compound	symmetry	case	method	remark	result
atomic Cl adsorbed on Ru/Si-terminated CsCl-type RuSi(110)	-	-	detailed balance with unit sticking on rev-vdW-DF2	this method missed its lab check on binding energies	log10 of the rate constant for desorption in s⁻¹ at 200 °C -18.1; log10 of the rate constant for desorption in s⁻¹ at 300 °C -12.5; log10 of the rate constant for desorption in s⁻¹ at 400 °C -8.6
3-layer stack of InSe in AbbA BccB AbbA stacking	-	atomic planes listed from the bottom, A/B/C for anions and a/b/c for cations	DFT (LDA)	not checked against measurements	ΔV (electrostatic potential averaged over atomic sites, layer 2 − layer 1, counted from the bottom) -0.2 mV; ΔV (electrostatic potential averaged over atomic sites, layer 3 − layer 2, counted from the bottom) 0.1 mV
BaCuSn2 intermetallic	Cmcm	at the r2SCAN equilibrium geometry, lattice constants ordered c < a < b	DFT-r2SCAN	-	G/A (ballistic) across (111) 0.415 ×10¹⁵ S/m²
scission of surface-bound CFC(O)CCO into surface-bound CFCO and CCO on Cu(111)	-	-	optB88-vdW//rev-vdW-DF2	not checked against measurements	reaction energy for separately adsorbed reactants and products 0.21 eV
Si2N2O	Cmc21	interstitial F, in the lowest form on its migration path	DFT-PBEsol	not checked against measurements	lowest principal value of the defect elastic dipole, q = -1, Fermi energy at the valence-band maximum (expansion positive) 2.8 eV; intermediate principal double-force moment of the defect (elastic dipole, positive = expansive), charge -1, Fermi level at the top of the valence band 4.7 eV; largest elastic dipole eigenvalue at charge -1, Fermi energy at the valence-band maximum (positive if the lattice expands) 11.4 eV
OH-terminated a-Al2O3 (rearranged) after substitution of Cl for 1.8 OH per nm²	-	1.11 nm^2 surface supercell	HSE06//r2SCAN+rVV10	a rebuilt layer, which a real surface needn't reach; one patch of a glass that a learned potential made	valence band edge of the top half of the slab, referenced to the vacuum level -8.14 eV; LUMO level of the upper half of the slab relative to vacuum -2.03 eV
FSG (SiOF) with 7 at.% F (modeled as Si36F8O68)	-	one NO molecule, min.-energy site, 1 cell, d(center–nearest atom) = 3.01 Å in pristine glass, min. contact d(N···F) = 2.92 Å	r2SCAN on r2SCAN+rVV10 geometries	not checked against measurements; the glass is a bond-switching model; the search can miss sites where the gas takes an electron or reacts	solution energy (relative to the free gas, negative if bound) -0.05 eV
BPSG with an atomic ratio B:P:Si = 3:2:14 (modeled as Si28B6P4O75)	-	one CO2 molecule, min.-energy site, 1 cell, d(center–nearest atom) = 2.95 Å in pristine glass, min. contact d(C···O) = 2.94 Å	r2SCAN on r2SCAN+rVV10 geometries	not checked against measurements; the glass is a bond-switching model	solution energy (relative to the free gas, negative if bound) -0.15 eV
amorphous HfO2 film surface with an areal OH density of 6.7/nm²	-	reaction O-H* + SiMe3(NMe2) → O-SiMe3* + HNMe2 (SiMe3(NMe2) = (dimethylamino)trimethylsilane), simulation cell cross-section 1.19 nm²	r2SCAN+rVV10	one patch of a glass that a learned potential made; other bonds change too	Si–O bond length of the newly formed bond in the product 1.64 angstrom
an In dangling bond (backed by two P and one O) near the interface of HfO2 on In-terminated InP(001)	-	0.9 Å into the InP from interface 2, the lower cation-terminated (001) face of InP against HfO2, total charge 0, reaction: In• + H2 → In-H + H	HISS	one path at one site in one model; the dangling bond's spin starts on another atom; the released atom ends up bonded, not free; not checked against measurements	initial-state energy relative to the isolated neutral dangling bond and gas-phase H2 -0.04 eV; apparent activation energy relative to the separated neutral dangling bond and gas-phase H2 1.91 eV; energy of the reaction-path end point relative to the neutral dangling bond and H2 at infinite separation 1.09 eV; ΔE(∞), reactants and products each at infinite separation 1.87 eV
Mg-substituted wurtzite ZnO (66.7% cation-site substitution)	-	(0001)-oriented film at +2% epitaxial strain, biaxial, one Mg32Zn16O48 special quasirandom structure, uniform switching through the hexagonal layered (h-BN-type) phase	DFT-r2SCAN	not checked against measurements	energy barrier for polarization reversal 40.1 meV per formula unit; energy of the polarization-reversed state with respect to the starting state, for a fixed dopant arrangement -0.2 meV per formula unit
K dopant on the Ba sublattice at the (100)-plane 180° domain wall in tetragonal BaTiO3	-	epitaxially strained to SrTiO3 (a and b fixed), charge state q = -1, defect at fractional coordinates (0, 0, 0) of the non-polar parent cell, one defect per 65 Å² of wall, planar wall motion	PBEsol on r2SCAN+rVV10 geometries	not checked against measurements; uncorrected for its images' field, which can attract the wall	ΔE‡ of the domain-wall step through the defect, easier direction 0.352 eV; E_a for the wall step through the defect, harder direction 0.356 eV; largest overall uphill energy for the domain wall to get past the defect, easier of the two directions 0.356 eV; E_a for domain-wall motion past the defect (overall, hard direction) 0.356 eV
titanium nitride (TiN)	Fm-3m	Li interstitial migration	DFT-r2SCAN	not checked against measurements	3D migration barrier 1.63 eV; transition-state solution energy of Li, highest saddle, vs. elemental bulk Li 5.77 eV
titanium silicide (Ti5Si3)	P63/mcm	Ag impurity, rich limits from the elemental reference phases or the onset of spontaneous vacancy formation, neglecting secondary compound phases	RPBE on r2SCAN geometries	not checked against measurements	Q_int (equilibrium, Ti-rich, from the most stable site) 1.90 eV; Q_int (equilibrium, Si-rich, from the most stable site) 2.13 eV
isolated neutral Be–Bi diatomic system	-	lowest-lying state found, classical elastic scattering, repulsive part of the interaction, Be initially at rest, vs. Bi lab kinetic energy	scalar-relativistic r2SCAN	not checked against measurements	nuclear stopping cross section at 2419 eV 537 eV Å²; nuclear stopping cross section at 7257 eV 894 eV Å²; nuclear stopping cross section at 24189 eV 1370 eV Å²; nuclear stopping cross section at 72566 eV 1780 eV Å²
gas-phase reaction TeCl2 → TeCl + Cl	-	-	a collision-limit estimate on ωB97M-V//PBE0-D3(BJ)	not checked against measurements; spin-orbit coupling is treated only roughly	upper limit of log10 k∞ (k∞ in s⁻¹) at 200 °C -11.4; upper limit of log10 k∞ (k∞ in s⁻¹) at 300 °C -6.7; upper limit of log10 k∞ (k∞ in s⁻¹) at 400 °C -3.3
gaseous CHBrI	-	name: bromoiodomethyl radical	ωB97M-V//ωB97X-D3(BJ)	not checked against measurements	vertical ionization potential 8.05 eV; EA_v 0.82 eV; AEA 1.80 eV; VDE (anion) 2.77 eV
the reaction Al(EtCp)Cl* → Al(EtCp)* + Cl* on Al/Co-terminated CoAl(110)	-	-	r2SCAN+rVV10//rev-vdW-DF2	the same calculation in rev-vdW-DF2 missed its lab check; the barrier may be too low, as DFT didn't follow the whole path; the slab's lower magnetic state isn't used	transition-state energy relative to the adsorbed reactant 0.94 eV
amorphous Si3N4 with 4.3 NH2 and 4.3 NH per nm², carrying the product of Mo(PhEt)2 → Mo(PhEt)* + PhEt	-	reaction Mo(PhEt)* + H2 → MoH(PhEt·H)*, 1.16 nm² cell	HSE06-D3(BJ)//r2SCAN+rVV10	not checked against measurements; its edge-sharing tetrahedra may be unusually reactive; one patch of a glass that a learned potential made; other bonds change too; the path runs on past a lower product; the precursor's own reaction is doubtful; the reference surface relaxed to a lower form; the slab has a lower form	reaction energy from the separated reactants to the adsorbed products 0.45 eV
ruthenium oxide (RuO2)	P42/mnm	one H atom captured by the Ru monovacancy, H neighboring 1 O, incl. Ru vacancy formation, μ_H from H2(g), μ_Ru from pure Ru	r2SCAN+rVV10 on rescaled r2SCAN geometries	not checked against measurements; run without spin, though r2SCAN would give the crystal moments	solution energy without ZPE correction 2.32 eV
amorphous Al2O3 film on amorphous InGaZnO4	-	In atom (bonded to 2 O at 2.15 to 2.18 Å and 1 Al at 2.68 Å; 1.3 Å from the defect's centre; 1.1 Å into the amorphous Al2O3 from the interface) at an O vacancy (charge 0; 2.0 Å into the amorphous Al2O3 from the interface) in a stack	PBEsol ΔSCF on HSE06 geometries	atoms' shifts narrowly missed their lab check; one small model of the interface; includes a wider rearrangement of the stack; the band offset between the layers probably has the wrong sign; not converged with the cell's size	In 3d BE shift (reference: mean peak position inside the amorphous InGaZnO4, defect absent) 0.19 eV; initial-state (IS) core-level shift ΔE_IS of In 3d, with the mean binding energy inside the defect-free amorphous InGaZnO4 taken as zero 0.24 eV
gaseous Ti(SiMe3)Cl3	-	name: trichloro(trimethylsilyl)titanium	ωB97M-V without VV10//ωB97X-D3(BJ)	not checked against measurements	average static electronic dipole polarizability 21.6 Å³
amorphous In-Ga-Zn oxide (In:Ga:Zn = 10:1:1)	-	O vacancy holding one H (charge -1; with two electrons trapped on metals)	DFT-r2SCAN	not checked against measurements; a learned potential made the glass; without the cell's charged background, about 0.2 eV higher per unit of positive charge; with the core hole its sign may differ; most sites may ionize in a larger cell; some sites include a lasting rearrangement of the glass; most sites are probably less stable than at charge +1	defect-induced change in the average initial-state 1s binding energy of the same oxygen atoms within 4 Å of the defect (mean across 9 sites) 0.01 eV; initial-state O 1s core-level shift (CLS) in binding energy, averaged over O within a 4 Å radius of the defect versus the same atoms in the pristine host, lowest among 9 defect sites -0.11 eV; initial-state ΔE_B(O 1s) (mean for the defect's O neighbors within 4 Å, referenced to the same atoms in the defect-free cell, highest of 9 sites) 0.21 eV
the reaction CHOH* → HCO* + H* on Ni-terminated δ-Ni2Si(100) (axes b < a < c)	-	-	rev-vdW-DF2	-	d(O–H) at the transition state for the bond being cleaved 1.44 angstrom; transition-state imaginary-mode wavenumber with immobile slab atoms, sign dropped 779 cm⁻¹; net QTAIM charge on the adsorbate in the transition state -0.14 e; ZPE difference between transition state and initial state -0.21 eV
ion-pair production in the gas phase (e + GeOI2 → GeI2⁺ + O⁻ + e)	-	-	B2GP-PLYP-D3(BJ)//ωB97X-D3(BJ)	not checked against measurements	thermochemical threshold at 0 K 11.09 eV
non-crystalline In–Ga–Zn oxide with [In]:[Ga]:[Zn] = 3:1:2	-	O atom (bonded to 2 In, 1 Ga and 1 Zn at 1.84 to 2.36 Å), quenched, defect-free, sample ID 2	HSE06 on r2SCAN geometries	such values missed their lab check; a learned potential made the glass	nuclear quadrupole coupling constant C_Q of ¹⁷O 3.40 MHz
non-crystalline In–Ga–Zn oxide with [In]:[Ga]:[Zn] = 2:1:3	-	H atom (neighbours Zn at 1.59 Å (which has 3 O), Zn at 1.65 Å (4 O); nearest O at 2.34 and 2.52 Å) at interstitial H (charge -1; as H on metal; nearest metals Zn at 1.6 Å, Zn at 1.7 Å, In at 2.9 Å, In at 3.1 Å and Zn at 3.3 Å)	HSE06 on r2SCAN geometries	such values missed their lab check, which had only other elements; a learned potential made the glass; usually not the lowest form at this charge	C_Q (e²qQ/h) of ²H 0.078 MHz; asymmetry parameter of the nuclear quadrupole interaction 0.40
amorphous SiO2 film surface with an areal OH density of 4.1/nm²	-	reaction O-H* + Hf(NEtMe)4 → O-Hf(NEtMe)3* + HNEtMe (Hf(NEtMe)4 = tetrakis(ethylmethylamido)hafnium) at a full inhibitor layer of butylphosphonic acid (bound by BuPO3H2 + OH* → PC4H10O3* + H2O; 3.4 per nm²), less one molecule per cell,, at a gas pressure of 10 Pa, in a 1.45 nm² simulation cell	transition-state theory on ωB97M-V//r2SCAN+rVV10	not checked against measurements; an unconfirmed saddle; one patch of a glass that a learned potential made; the slab has a lower form; with estimated vibrations	log10 of the rate constant from the adsorbed state in s⁻¹ at 250 °C 5.9
bare W(110)	-	MoCl5 adsorbed on a full inhibitor layer of 3-hexyne (bound by hexyne → C6H9* + ½ H2; 3.4 per nm²), 1.48 nm² cell	r2SCAN+rVV10	not checked against measurements; the adsorbed precursor is ionized, so this holds only at about one per cell	molecular adsorption energy (negative if bound) -1.55 eV
zinc-blende InSb	F-43m	interstitial Na	DD-RSH-CAM	a lower state may be missing; this method missed its lab check	highest stable charge state 1 e; minimum stable charge state 0.00 e
homogeneous gas reaction MoO2Br2 + BH3 → MoH(O)(BH2O)Br2 (addition route)	-	-	r2SCAN-D4//ωB97X-D3(BJ)	not checked against measurements	enthalpy of reaction at 298 K -87.1 kJ/mol
polar orthorhombic HfO2 with Sn substituting for 3.12% of the cations	-	zero pressure, single Hf31SnO64 SQS realization, uniform (no nucleation or domain walls) switching via Pbcm with through-plane O displacement past the cations	DFT-r2SCAN	the same calculation in r2SCAN+rVV10 missed its lab check; real films switch at far lower fields	intrinsic switching field from the maximum slope of the energy path, forward 18.1 MV/cm; E_c (intrinsic, max. path slope, backward) 18.0 MV/cm